LDA run on YMg2B6 [R-3m] finished: near-Fermi-level density of states (DOS, window half-width ≈ 0.4 eV) = 0.225 states/eV per atom
GGA-PBE run on Ir3Rh [Pm-3m] finished: near-Fermi-level density of states (DOS, window half-width ≈ 0.4 eV) = 1.093 states/eV per atom, ΔH_mix from the Fm-3m end members Ir and Rh = -0.483 meV per atom
GGA-PBE run on LaPb3 [Pm-3m] finished: near-Fermi-level density of states (DOS, window half-width ≈ 0.4 eV) = 0.636 states/eV per atom
TPSS run on Ti2CN [P4/mmm] finished: near-Fermi-level density of states (DOS, window half-width ≈ 0.4 eV) = 0.305 states/eV per atom
r²SCAN run on BaLi3 [Fm-3m] finished: near-Fermi-level density of states (DOS, window half-width ≈ 0.4 eV) = 0.853 states/eV per atom
LDA run on Al2Ir [P4/mmm] finished: near-Fermi-level density of states (DOS, window half-width ≈ 0.4 eV) = 0.323 states/eV per atom
GGA-PBE run on B2 Mo0.5W0.5 finished: near-Fermi-level density of states (DOS, window half-width ≈ 0.4 eV) = 0.537 states/eV per atom, ΔH_mix from the Im-3m end members Mo and W = -10.33 meV per atom
GGA-PBEsol run on CoRuAl2 [P4/mmm], 1/1 SL finished: near-Fermi-level density of states (DOS, window half-width ≈ 0.4 eV) = 0.576 states/eV per atom, Voigt–Reuss–Hill shear modulus = 117.4 GPa, Hill Young's modulus EH = 295.3 GPa, orientationally averaged unscreened plasma frequency = 5.167 eV, free-carrier plasma energy in the ab plane = 5.340 eV, ħω_p,c = 4.802 eV
PW91 run on bcc indium metal finished: near-Fermi-level density of states (DOS, window half-width ≈ 0.4 eV) = 0.492 states/eV per atom
WC run on CsCl-type ruthenium monosilicide [Pm-3m] finished: near-Fermi-level density of states (DOS, window half-width ≈ 0.4 eV) = 0.149 states/eV per atom
GGA-PBEsol run on ordered Mo0.5W0.5C [Pmc2_1], 2/2 SL finished: near-Fermi-level density of states (DOS, window half-width ≈ 0.4 eV) = 0.189 states/eV per atom
GGA-PBEsol run on Sc3Pt2Au [P-3m1] finished: near-Fermi-level density of states (DOS, window half-width ≈ 0.4 eV) = 0.682 states/eV per atom, Voigt–Reuss–Hill shear modulus = 41.20 GPa, Hill Young's modulus EH = 112.5 GPa, highest zone-center phonon frequency of the computed cell = 233.3 1/cm, ΔE_mix vs. Pm-3m ScAu and Pm-3m ScPt = 4.890 meV per atom, νH = 0.365
GGA-PBE run on ordered Ta0.5Nb0.5C [P4/nmm], 2/2 SL finished: near-Fermi-level density of states (DOS, window half-width ≈ 0.4 eV) = 0.338 states/eV per atom
GGA-PBE run on AlB2-type niobium diboride finished: near-Fermi-level density of states (DOS, window half-width ≈ 0.4 eV) = 0.346 states/eV per atom
GGA-PBEsol run on HfZr2B6 [R-3m] finished: near-Fermi-level density of states (DOS, window half-width ≈ 0.4 eV) = 0.091 states/eV per atom, Voigt–Reuss–Hill shear modulus = 244.9 GPa, Hill Young's modulus EH = 556.8 GPa, highest zone-center phonon frequency of the computed cell = 796.2 1/cm, ΔE_mix vs. P6/mmm HfB2 and P6/mmm ZrB2 = 0.582 meV per atom, νH = 0.137
revPBE run on V2MoB6 [R-3m] finished: near-Fermi-level density of states (DOS, window half-width ≈ 0.4 eV) = 0.437 states/eV per atom
GGA-PBEsol run on MgAgBi [F-43m] finished: near-Fermi-level density of states (DOS, window half-width ≈ 0.4 eV) = 0.239 states/eV per atom, highest zone-center phonon frequency of the computed cell = 174.5 1/cm
GGA-PBEsol run on NiRh3Al4 [Im-3m] finished: near-Fermi-level density of states (DOS, window half-width ≈ 0.4 eV) = 0.439 states/eV per atom, Voigt–Reuss–Hill shear modulus = 48.77 GPa, Hill Young's modulus EH = 135.4 GPa, highest zone-center phonon frequency of the computed cell = 358.7 1/cm, ΔE_mix vs. Pm-3m NiAl and Pm-3m RhAl = 34.94 meV per atom, νH = 0.388
GGA-PBEsol run on AlB2-type TiB2 [P6/mmm] finished: near-Fermi-level density of states (DOS, window half-width ≈ 0.4 eV) = 0.123 states/eV per atom, Voigt–Reuss–Hill shear modulus = 270.9 GPa, Hill Young's modulus EH = 606.5 GPa, elastic stiffness c11 = 680.0 GPa, elastic stiffness c12 = 69.90 GPa, elastic stiffness c13 = 108.8 GPa; vs measured: shear modulus = 259 GPa (polycrystal, dynamic resonance), Young's modulus = 551 GPa (hexagonal, ceramic, hot pressed), C11 = 660 GPa (single crystal, dynamic resonance), C12 = 48 GPa (single crystal, dynamic resonance), C13 = 93 GPa (single crystal, dynamic resonance)
r²SCAN run on B2 cobalt monoaluminide finished: near-Fermi-level density of states (DOS, window half-width ≈ 0.4 eV) = 0.361 states/eV per atom, orientationally averaged unscreened plasma frequency = 3.811 eV, orientationally averaged ρλ figure of merit = 19.60 10⁻¹⁶ Ω m²
GGA-PBEsol run on Ta2MoB6 [R-3m] finished: near-Fermi-level density of states (DOS, window half-width ≈ 0.4 eV) = 0.387 states/eV per atom, Voigt–Reuss–Hill shear modulus = 194.2 GPa, Hill Young's modulus EH = 483.8 GPa, highest zone-center phonon frequency of the computed cell = 849.4 1/cm, νH = 0.245, longitudinal acoustic velocity (polycrystalline average) = 7.291 km s⁻¹
r2SCAN+D4 run on Be [P63/mmc] (remark: doubtful) finished: near-Fermi-level density of states (DOS, window half-width ≈ 0.4 eV) = 0.060 states/eV per atom
GGA-PBE run on NbW [Pm-3m] finished: near-Fermi-level density of states (DOS, window half-width ≈ 0.4 eV) = 0.680 states/eV per atom, ΔH_mix from the Im-3m end members Nb and W = -43.93 meV per atom
GGA-PBEsol run on L12 CuPt3 finished: near-Fermi-level density of states (DOS, window half-width ≈ 0.4 eV) = 0.847 states/eV per atom, Voigt–Reuss–Hill shear modulus = 86.41 GPa, Hill Young's modulus EH = 233.5 GPa, highest zone-center phonon frequency of the computed cell = 208.5 1/cm, ΔH_mix from the Fm-3m end members Pt and Cu = -104.5 meV per atom, νH = 0.351